wurtzite ZnO with In on 12.5% of the cation sites and compensating vacancies on 6.25% of the cation sites (stress-free, one quasi-random Zn39In6O48 cell) was studied in DFT-PBEsol (remark: the same calculation in r2SCAN+rVV10 missed its lab check; the gap is narrow, which makes responses unsure), where its high-frequency dielectric constant perpendicular to the c axis equals 5.45 and its ε_zz^∞ (z ∥ c) equals 5.40.
Within DFT-PBEsol, wurtzite GaN with B on 16.7% of the cation sites ((0001) film at +2% biaxial strain, one quasi-random Ga40B8N48 cell) (remark: the same calculation in r2SCAN+rVV10 missed its lab check) is found to have a high-frequency dielectric constant perpendicular to the c axis of 6.00 and an ε_zz^∞ (z ∥ c) of 5.98.
Within DFT (LDA), Zn and Sn co-doped wurtzite AlN (4.17% and 4.17% of cation sites, respectively) (unstressed, disorder represented by a single Al44Zn2Sn2N48 quasirandom cell) (remark: the same calculation in r2SCAN+rVV10 missed its lab check) is found to have a high-frequency dielectric constant perpendicular to the c axis of 4.64 and an ε_zz^∞ (z ∥ c) of 4.87.
hexagonal wurtzite GaN with a cation-site Be fraction of 8.33% and an anion-site O fraction of 8.33% (unstressed, disorder represented by a single Ga44Be4N44O4 quasirandom cell) was studied in DFT-PBEsol (remark: the same calculation in r2SCAN+rVV10 missed its lab check), where its high-frequency dielectric constant perpendicular to the c axis equals 5.63 and its ε_zz^∞ (z ∥ c) equals 5.80.
Within DFT-r2SCAN, Al-doped wurtzite Ga0.75Sc0.25N with Al on 16.7% of cation sites (unstressed, disorder represented by a single Ga28Sc12Al8N48 quasirandom cell) (remark: the same calculation in r2SCAN+rVV10 missed its lab check) is found to have a high-frequency dielectric constant perpendicular to the c axis of 5.45 and an ε_zz^∞ (z ∥ c) of 5.61.
hexagonal wurtzite Al0.67Sc0.33N with a cation-site Hf fraction of 4.17% and an anion-site C fraction of 4.17% (unstressed, disorder represented by a single Al30Sc16Hf2C2N46 quasirandom cell) was studied in DFT-HSE06 (remark: the same calculation in r2SCAN+rVV10 missed its lab check), where its high-frequency dielectric constant perpendicular to the c axis equals 4.97 and its ε_zz^∞ (z ∥ c) equals 5.27.
Within DFT-r2SCAN, wurtzite AlN with Sr on 12.5% of the cation sites and Ti on 12.5% of the cation sites (stress-free, one quasi-random Al36Sr6Ti6N48 cell) (remark: the same calculation in r2SCAN+rVV10 missed its lab check) is found to have a high-frequency dielectric constant perpendicular to the c axis of 5.09 and an ε_zz^∞ (z ∥ c) of 5.29.
Within DFT (LDA), wurtzite GaN with Sc on 33.3% of the cation sites ((0001) film at +3% biaxial strain, one quasi-random Ga32Sc16N48 cell) (remark: the same calculation in r2SCAN+rVV10 missed its lab check) is found to have a high-frequency dielectric constant perpendicular to the c axis of 6.34 and an ε_zz^∞ (z ∥ c) of 6.54.
Li and Sc co-doped wurtzite ZnO (25% and 25% of cation sites, respectively) (unstressed, disorder represented by a single Zn24Li12Sc12O48 quasirandom cell) was studied in r²SCAN+rVV10 (remark: this method missed its lab check), where its high-frequency dielectric constant perpendicular to the c axis equals 3.78 and its ε_zz^∞ (z ∥ c) equals 3.88.
Within DFT (LDA), wurtzite-structure ZnO with 8.33% cation-site occupancy by aluminum and 4.17% charge-compensating metal-site vacancies (unstressed, disorder represented by a single Zn42Al4O48 quasirandom cell) (remark: the same calculation in r2SCAN+rVV10 missed its lab check) is found to have a high-frequency dielectric constant perpendicular to the c axis of 4.54 and an ε_zz^∞ (z ∥ c) of 4.63.
Within DFT-PBEsol, In-doped wurtzite Al0.67Sc0.33N with In on 4.17% of cation sites (unstressed, disorder represented by a single Al30Sc16In2N48 quasirandom cell) (remark: the same calculation in r2SCAN+rVV10 missed its lab check) is found to have a high-frequency dielectric constant perpendicular to the c axis of 5.49 and an ε_zz^∞ (z ∥ c) of 5.82.
Within DFT-PBEsol, wurtzite-structure ZnO ((0001)-oriented film, -2% biaxial strain) (remark: the same calculation in r2SCAN+rVV10 missed its lab check) is found to have a high-frequency dielectric constant perpendicular to the c axis of 5.27 and an ε_zz^∞ (z ∥ c) of 5.42.
wurtzite-structure Al0.75Sc0.25N with 6.25% cation-site occupancy by hafnium and 2.08% charge-compensating metal-site vacancies ((0001) film, in-plane biaxial strain 0%, a single quasi-random Al32Sc12Hf3N48 configuration) was studied in r²SCAN+rVV10 (remark: this method missed its lab check), where its high-frequency dielectric constant perpendicular to the c axis equals 4.99 and its ε_zz^∞ (z ∥ c) equals 5.28.
Within DFT-r2SCAN, wurtzite GaN with Sc on 50% of the cation sites ((0001) film at -2% biaxial strain, one quasi-random Ga24Sc24N48 cell) (remark: the same calculation in r2SCAN+rVV10 missed its lab check) is found to have a high-frequency dielectric constant perpendicular to the c axis of 5.80 and an ε_zz^∞ (z ∥ c) of 6.01.
Within DFT-r2SCAN, Be and Ti co-doped wurtzite AlN (8.33% and 8.33% of cation sites, respectively) (unstressed, disorder represented by a single Al40Be4Ti4N48 quasirandom cell) (remark: the same calculation in r2SCAN+rVV10 missed its lab check) is found to have a high-frequency dielectric constant perpendicular to the c axis of 4.60 and an ε_zz^∞ (z ∥ c) of 4.95.
Within r²SCAN+rVV10, Mg and Ta co-doped wurtzite AlN (25% and 12.5% of cation sites, respectively) ((0001) film, in-plane biaxial strain +2%, a single quasi-random Al30Mg12Ta6N48 configuration) (remark: this method missed its lab check) is found to have a high-frequency dielectric constant perpendicular to the c axis of 4.79 and an ε_zz^∞ (z ∥ c) of 5.16.